Computed values

r2SCAN-D4/SMD//B3LYP-D4 run on breaking of the silicon-silicon bond in Si(SiH₃)F₂-SiH₃ (a molecular model of silicon) by the H₂F₃⁻ ion in water, 3 additional explicit H₂O, etchant at 1 mol L⁻¹, alternative pathway (associative) rather than the lowest found (remark: this method missed its lab check; rough, as a constrained structure stands in for a saddle) finished: maximum Gibbs energy rise from the reactants or any minimum to a later transition state at 25 °C = 65.2 kJ mol⁻¹
PBE0-D3(BJ)//ωB97X-D3(BJ) run on reaction CF₃CO(g) + e⁻ → CF₂CO(g) + F⁻(g), parent molecule: trifluoroacetyl radical (remark: not checked against measurements) finished: thermochemical reaction threshold ΔE(0 K) = 0.57 eV
HSE06 (partly with r2SCAN force constants) + T-matrix and Boltzmann transport run on periclase (magnesium oxide), point defect Au(Mg), 1E20 defects/cc, defect charge -1, free-carrier scattering off (remark: the same calculation in r2SCAN missed its lab check on dopants that give free carriers; the defect's scattering is probably a little low; may not be converged in the phonon mesh) finished: kL (T = 300 K, boundary scattering length 20 nm) = 16.6 W/m-K, kL (T = 300 K, boundary scattering length 100 nm) = 25.5 W/m-K, kL (T = 300 K, boundary scattering length 1000 nm) = 32.2 W/m-K
r2SCAN+rVV10 run on one Ti atom on free-standing monolayer h-BN with a four-atom hole (one N and its three neighbours) (remark: not checked against measurements; the atom falls into the opening, which then holds it; leaving the opening costs more) finished: ΔE‡ for passage through the sheet, relative to the landing site = 0.00 eV